Calculated properties

amorphous SiO2 with 4.1 OH/nm², reaction O-H* + MoOF4 → O-MoF4(OH)*, 10 Pa gas pressure, 1.45 nm² cell
functional: transition-state theory on r²SCAN+rVV10
remark: this method missed its lab check on sticking probabilities; one patch of a glass that a learned potential made; the product can fall back, so it assumes a further step that takes 1 s; the slab has a lower form; with estimated vibrations
base-10 logarithm of the per-site net rate in s⁻¹ at 150 °C, assuming no competing reactions: -8.9
base-10 logarithm of the per-site net rate in s⁻¹ at 250 °C, assuming no competing reactions: -9.9
base-10 logarithm of the per-site net rate in s⁻¹ at 350 °C, assuming no competing reactions: -10.5
base-10 logarithm of the per-site net rate in s⁻¹ at 450 °C, assuming no competing reactions: -11.0